- disordered RuO2 layer on Ru(0001), with 3.8 OH per nm² (a model of ruthenium's native oxide), reaction O-H* + Hf(NEtMe)4 → O-Hf(NEtMe)3* + HNEtMe (Hf(NEtMe)4 = tetrakis(ethylmethylamido)hafnium), 1.57 nm² cell, gas at 10 Pa: transition-state theory on rev-vdW-DF2//r2SCAN+rVV10 (remark: not checked against measurements; a lower, reacted state exists; assumes that the by-product leaves before the product settles; its electronic state is in doubt; one patch of a glass that a learned potential made; with estimated vibrations) k<sub>B</sub> T² d ln k<sub>des</sub>/dT for the gaseous product at 250 °C 1.27 eV, lg(k<sub>des</sub>/s⁻¹) for gaseous product desorption, T = 250 °C 2.8
- β-Si3N4(0001) with 6.0 OH and 6.0 NH per nm², carrying the product of O-H* + Ru(dmpd)2 → O-Ru(dmpd)* + Hdmpd, reaction Ru(dmpd)* + H2 → RuH* + Hdmpd, 1.50 nm² cell, gas at 10 Pa: transition-state theory on optB88-vdW//r2SCAN+rVV10 (remark: not checked against measurements; the precursor's own reaction is doubtful; the slab has a lower form) k<sub>B</sub> T² d ln k<sub>des</sub>/dT for the gaseous product at 250 °C 2.93 eV, lg(k<sub>des</sub>/s⁻¹) for gaseous product desorption, T = 250 °C -7.4
- chlorinated monoclinic HfO<sub>2</sub>(-111) surface with 2.3 terminal and 6.9 bridging Cl atoms per nm², reaction Cl* + HfCp(NMe2)3 → NMe2* + Hf(C5H5)Cl(NMe2)2 (HfCp(NMe2)3 = (cyclopentadienyl)tris(dimethylamido)hafnium), supercell area 1.31 nm², p<sub>gas</sub> = 10 Pa: transition-state theory on optB88-vdW//r2SCAN+rVV10 (remark: not checked against measurements; includes the strain of a crowded layer) k<sub>B</sub> T² d ln k<sub>des</sub>/dT for the gaseous product at 250 °C 0.80 eV, lg(k<sub>des</sub>/s⁻¹) for gaseous product desorption, T = 250 °C 10.3
- clean (100)-oriented TiN surface, reaction [C4H9S]* + GaMe3 → Me* + [C4H9S]GaMe2 (GaMe3 = trimethylgallium) at a full inhibitor layer of butanethiol (bound by BuSH → C4H9S* + ½ H2; 5.6 per nm²), supercell area 1.78 nm², p<sub>gas</sub> = 10 Pa: transition-state theory on r2SCAN+rVV10 (remark: not checked against measurements; in the adsorbed product the ligand only bridges to the surface; the reference layer relaxed to a lower form; the separated products may be too high; with estimated vibrations) k<sub>B</sub> T² d ln k<sub>des</sub>/dT for the gaseous product at 250 °C 1.22 eV, log10 of the frequency factor for desorption of the gaseous product in s⁻¹ at 250 °C 20.4, lg(k<sub>des</sub>/s⁻¹) for gaseous product desorption, T = 250 °C 8.7
- wurtzite CoO(0001) with 5.7 bridging OH per nm² (a model of cobalt's native oxide), reaction O-H* + SiMe2(NMe2)2 → O-SiMe2(NMe2)* + HNMe2 (SiMe2(NMe2)2 = bis(dimethylamino)dimethylsilane), 1.40 nm² cell, gas at 10 Pa: transition-state theory on HSE06-D3(BJ)//r2SCAN+rVV10 (remark: not checked against measurements; with estimated vibrations) k<sub>B</sub> T² d ln k<sub>des</sub>/dT for the gaseous product at 250 °C 0.35 eV, lg(k<sub>des</sub>/s⁻¹) for gaseous product desorption, T = 250 °C 13.0
- α-cristobalite SiO<sub>2</sub>(101) with 4.9 Q³ silanols per nm², reaction O-H* + RuCp2 → O-Ru(C5H5)* + CpH (RuCp2 = bis(cyclopentadienyl)ruthenium), supercell area 1.63 nm², p<sub>gas</sub> = 10 Pa: transition-state theory on HSE06-D3(BJ)//r2SCAN+rVV10 (remark: not checked against measurements) k<sub>B</sub> T² d ln k<sub>des</sub>/dT for the gaseous product at 250 °C 1.51 eV, lg(k<sub>des</sub>/s⁻¹) for gaseous product desorption, T = 250 °C 4.1
- clean (111) facet of Cu, reaction [C5HF6O2]* + Ru(tmm)(CO)3 → [C5HF6O2]Ru(tmm)(CO)2* + CO (Ru(tmm)(CO)3 = tricarbonyl(trimethylenemethane)ruthenium) at a full inhibitor layer of hexafluoroacetylacetone (enol) (bound by Hhfac → C5HO2F6* + ½ H2; 2.7 per nm²), supercell area 1.48 nm², p<sub>gas</sub> = 10 Pa: transition-state theory on r2SCAN+rVV10 (remark: not checked against measurements; the separated products may be too high; with estimated vibrations) k<sub>B</sub> T² d ln k<sub>des</sub>/dT for the gaseous product at 250 °C 0.19 eV, log10 of the frequency factor for desorption of the gaseous product in s⁻¹ at 250 °C 14.5, lg(k<sub>des</sub>/s⁻¹) for gaseous product desorption, T = 250 °C 12.6
- amorphous WO3 with 4.1 OH per nm² (a model of tungsten's native oxide), carrying the product of O-H* + Ru(acac)3 → O-Ru(acac)2* + Hacac, reaction Ru(acac)2* + H2 → RuH(acac)* + Hacac, supercell area 1.46 nm², p<sub>gas</sub> = 10 Pa: transition-state theory on optB88-vdW//r2SCAN+rVV10 (remark: not checked against measurements; one patch of a glass that a learned potential made; the precursor's own reaction is doubtful; with estimated vibrations) k<sub>B</sub> T² d ln k<sub>des</sub>/dT for the gaseous product at 250 °C 0.65 eV, lg(k<sub>des</sub>/s⁻¹) for gaseous product desorption, T = 250 °C 12.2
- clean (111) facet of Pt, reaction C4H10O3P* → C4H9O3P + H* at a full inhibitor layer of butylphosphonic acid (bound by BuPO3H2 → PC4H10O3* + ½ H2; 4.8 per nm²), surface cell area 1.67 nm²: transition-state theory on rev-vdW-DF2//r2SCAN+rVV10 (remark: r2SCAN+rVV10 missed its lab check on layers' densities and losses; other bonds change too; the reference surface relaxed to a lower form) k<sub>B</sub> T² d ln k<sub>des</sub>/dT for the gaseous product at 250 °C 2.26 eV, lg(k<sub>des</sub>/s⁻¹) for gaseous product desorption, T = 250 °C -0.5
- clean (110) facet of W, reaction [C8H17S]* + MoCl5 → Cl* + [C8H17S]MoCl4 at a full inhibitor layer of 1-octanethiol (bound by OctSH → C8H17S* + ½ H2; 6.1 per nm²), supercell area 1.48 nm², p<sub>gas</sub> = 10 Pa: transition-state theory on r2SCAN+rVV10 (remark: not checked against measurements; other bonds change too; the separated products may be too high; with estimated vibrations) k<sub>B</sub> T² d ln k<sub>des</sub>/dT for the gaseous product at 400 °C 1.31 eV, log10 of the frequency factor for desorption of the gaseous product in s⁻¹ at 400 °C 20.8, lg(k<sub>des</sub>/s⁻¹) for gaseous product desorption, T = 400 °C 11.1
- amorphous TiO<sub>2</sub> substrate (OH density 4.1/nm²) after the tetrakis(dimethylamino)molybdenum precursor chemisorbs on O-H* and loses one ligand as dimethylamine to leave O-Mo(NMe2)3*, reaction Mo(NMe2)3* + H2 → MoH(NMe2)2* + HNMe2, supercell area 1.46 nm², p<sub>gas</sub> = 10 Pa: transition-state theory on optB88-vdW//r2SCAN+rVV10 (remark: not checked against measurements; its electronic state is in doubt; one patch of a glass that a learned potential made; the precursor's own reaction is doubtful) k<sub>B</sub> T² d ln k<sub>des</sub>/dT for the gaseous product at 250 °C 1.51 eV, lg(k<sub>des</sub>/s⁻¹) for gaseous product desorption, T = 250 °C 2.8
- Si(100)-(2×1), with one H on each dimer atom, carrying the product of Si-H* + Ru(EtCp)(dmpd) → Si-Ru(EtCp)* + Hdmpd, reaction Ru(EtCp)* + H2 → RuH* + EtCpH, supercell area 1.18 nm², p<sub>gas</sub> = 10 Pa: transition-state theory on HSE06-D3(BJ)//r2SCAN+rVV10 (remark: not checked against measurements; other bonds change too; the reference surface relaxed to a lower form) k<sub>B</sub> T² d ln k<sub>des</sub>/dT for the gaseous product at 250 °C 2.20 eV, lg(k<sub>des</sub>/s⁻¹) for gaseous product desorption, T = 250 °C -2.3
- Cu2O(100) with 5.6 bridging OH per nm² (a model of copper's native oxide), carrying the product of O-H* + Mo(NtBu)2(NMe2)2 → O-Mo(NtBu)2(NMe2)* + HNMe2, reaction Mo(NtBu)2(NMe2)* + H2 → MoH(NtBu)2* + HNMe2, supercell area 1.43 nm², p<sub>gas</sub> = 10 Pa: transition-state theory on optB88-vdW//r2SCAN+rVV10 (remark: not checked against measurements) k<sub>B</sub> T² d ln k<sub>des</sub>/dT for the gaseous product at 250 °C 0.83 eV, lg(k<sub>des</sub>/s⁻¹) for gaseous product desorption, T = 250 °C 9.6